DFT results

AgTa/HfO₂ was studied in r2SCAN with HSE06 band edges (remark: a learned potential made the glass; doubtful), where its Schottky barrier to the valence band equals 4.029 eV. Within r2SCAN with HSE06 band edges, the YGa₂/CdZnTe₂(110) metal-semiconductor junction (remark: this method failed its lab check) is found to have a Schottky barrier to the conduction band of 0.29 eV and a Schottky barrier to the valence band of 1.18 eV. Within r2SCAN+rVV10 with HSE06 band edges, cubic PbTiO₃(100) with a ZrPtGe(100) overlayer (remark: this method failed a lab check: a barrier's change between two metals on one substrate) is found to have a Schottky barrier to the conduction band of 0.13 eV and a Schottky barrier to the valence band of 2.57 eV. Within r2SCAN+rVV10, a TbAs(100)/RuSi(100) stack (remark: this method failed a lab check: work of separation) is found to have a work of separation per unit area of 1.99 J/m2. Within HSE06 + spin-orbit coupling, In0.9375Al0.0625P/In0.5625Ga0.4375As on InP(110) is found to have an Ec(second layer) - Ec(first layer) of -0.379 eV, an Ev(first layer) - Ev(second layer) of -0.481 eV, a computed bandgap of the first layer of 1.468 eV and a computed bandgap of the second layer of 0.608 eV. Within DFT-r2SCAN, Si(111)/WSi₂(110) heterointerface with Se atoms occupying Si sites (0.49×10¹⁴ per cm²) (remark: an idealized interface; this method failed its lab check) is found to have a change in n-type Schottky barrier height (doped − undoped) of -0.02 eV. Within r2SCAN+rVV10, I4/mcm Hf2Si(211) on R-3m Ba2NF(10-14) is found to have a shortest interfacial contact distance of 2.04 Å and an interface dipole Δ of 3.21 eV. Within r2SCAN+rVV10, a Ge₂Sb₂Te₅(0001)/LaP(100) stack is found to have a work of separation per unit area of 0.50 J/m2, a shortest interfacial contact distance of 3.34 Å and an interface dipole Δ of 0.46 eV.